Computed values

crystal	symmetry	functional	V/N [Å3/atom]
Hf2TaPbB4	Immm	r²SCAN	13.5